PO adsorbed on Si-terminated PtSi(011) (axes b < a < c)
functional: rev-vdW-DF2
remark: this method missed its lab check
formation energy w.r.t. H2O(g) + PH3(g) + H2(g): -1.26 eV

free-standing rock-salt (Fm-3m) MgO(100) slab with 5 cation layers, bare
functional: r2SCAN+rVV10
remark: this method missed its lab check
percent change in the distance between cation planes 1 and 2 with respect to the bulk (counting inward from each surface and averaging the two): -1.0 %
percent change in the distance between cation planes 2 and 3 with respect to the bulk (counting inward from each surface and averaging the two): 0.3 %

Ag + Hg system (two neutral atoms in free space), lowest electronic state found, relative to the separate atoms
functional: scalar-relativistic CCSD(T)
remark: not checked against measurements; less sure, as one determinant describes the pair poorly
energy relative to the separated atoms at R = 1 Å: 313.1 eV

Sb5 cluster adsorbed on monolayer MoS2, lowest form found, unreacted with the surface
functional: PBEsol
remark: the same calculation in r2SCAN+rVV10 missed its lab check
binding energy per atom relative to isolated adatoms (positive = bound): 2.06 eV
E_(N−1) + E1 − EN (adsorbed clusters and isolated adatom): 1.44 eV
binding energy per atom relative to free atoms (positive = bound): 2.54 eV
fragmentation energy into adsorbed clusters of 3 and 2 atoms: 2.43 eV

Al3Nb (space group I4/mmm), D022 structure
functional: PBEsol + defect scattering theory
remark: not checked against measurements; only the initial slope, as a whole at.% may add far less; may not be converged with the cell's size
ρ0 per at.% excess Nb (dilute limit, Nb_Al antisite, Wyckoff position 2b): 144 μΩ·cm

structurally rearranged OH-functionalized amorphous InGaZnO4 that has adsorbed 6.9 HF molecules per square nanometer, removal of one surface atom as GaF3(g), 1.16 nm² cell
functional: r2SCAN+rVV10
remark: not checked against measurements; a rebuilt layer, which a real surface needn't reach; an upper bound; one patch of a glass that a learned potential made
removal energy at the easiest site found, with any ligands taken from the surface: 4.04 eV

P + Ti system (two neutral atoms in free space), lowest electronic state found, classical scattering by the repulsive part of the potential, P striking Ti at rest, by laboratory energy
functional: scalar-relativistic r2SCAN
remark: not checked against measurements
elastic stopping cross section at 165 eV: 248 eV Å²
elastic stopping cross section at 494 eV: 443 eV Å²
elastic stopping cross section at 1647 eV: 667 eV Å²
elastic stopping cross section at 4941 eV: 885 eV Å²

L12 TiIr3 (space group Pm-3m)
functional: HSE06
remark: not checked against measurements
G/A (ballistic) across (001): 0.816 ×10¹⁵ S/m²
G/A (ballistic) across (110): 0.778 ×10¹⁵ S/m²
G/A (ballistic) across (111): 0.788 ×10¹⁵ S/m²
average Sharvin conductance per unit area over all plane orientations: 0.794 ×10¹⁵ S/m²

W(C2H5)F4/W(110)
functional: rev-vdW-DF2
remark: some starts fell apart, so it may be short-lived
r(C–C) within the adsorbate: 1.53 Å
longest W-F bond length in the adsorbate: 2.15 Å

amorphous In-Ga-Zn-O (In:Ga:Zn = 2:1:3), In atom (bonded to 5 O; 3.08 Å from the defect) (the lower in coupling of 2 such) at an O vacancy holding one H (charge -1; as H on metal; the missing O was bonded to 1 In, 2 Ga and 1 Zn; nearest metals Ga at 1.3 Å, In at 1.7 Å, Zn at 2.7 Å, Ga at 3.1 Å and Zn at 3.3 Å)
functional: HSE06 on r2SCAN geometries
remark: such values missed their lab check, which had only other elements; a learned potential made the glass; metals trap two of the electrons, and in HSE06 such forms are almost never as stable as charge +1
indium-115 quadrupolar coupling C_Q: -276 MHz

fluorinated In2O3(111) surface of the bixbyite phase at a F coverage of 3.4 nm⁻², reaction In(C2H5)* + F* + C2H6(g) → In(C2H5)2* + HF(g) at a top In atom (originally bonded to 3 O and 3 F), 1.78 nm² cell
functional: HSE06-D3(BJ)//r2SCAN+rVV10
remark: not checked against measurements; a state may be metastable
ligand uptake energy (negative = exothermic): 3.01 eV

amorphous In-Zn oxide (In:Zn = 1:1), O atom (bonded to 1 In and 3 Zn; 3.19 Å from the defect) at an O vacancy holding one H (charge +1; as H on metal; the missing O was bonded to 1 In and 3 Zn; nearest metals Zn at 1.9 Å, Zn at 2.0 Å, Zn at 2.1 Å, Zn at 2.7 Å and In at 3.0 Å)
functional: r²SCAN
remark: such values missed their lab check; a learned potential made the glass; includes a lasting rearrangement of the glass
NQCC C_Q for ¹⁷O: -1.69 MHz
quadrupole asymmetry parameter η: 0.29

reaction Ir(CH3C(O)CC(CH3)O)(acac)2* → Ir(acac)2* + CH3C(O)CC(CH3)O* on Ir(211), acac: acetylacetonate
functional: optB88-vdW//rev-vdW-DF2
remark: this method puts whole depositions too far uphill
surface reaction energy ΔE, each adsorbate in its own cell: -1.93 eV

delta′-Al3Li (space group Pm-3m)
functional: r2SCAN + Boltzmann transport
remark: this method missed its lab check
ρph(295 K): 4.58 μΩ·cm
ρph(373 K): 6.07 μΩ·cm
ρph(673 K): 11.6 μΩ·cm

gas-phase dissociative electron attachment e⁻ + tBuCOOH → (CH3)2CC(O)OH + CH3⁻, parent molecule: pivalic acid
functional: CCSD(T)//ωB97X-D3(BJ)
remark: not checked against measurements
thermodynamic energy threshold E_thr at 0 K: 3.33 eV

AlN(10-10), with one NH2 on each top Al and one H on each top N, band of the rock of CH3 bonded to Si (mixed with the antisymmetric Si-C stretch of CH3 bonded to Si; the 3rd highest in wavenumber of 3 such; 2 modes per cell) at the reacting site after the step N-H* + SiMe3(NMe2) → N-SiMe3* + HNMe2, 0.9 nm² cell
functional: PBEsol
remark: the product may have lower forms
ω_harm (intensity-weighted mean): 648 cm-1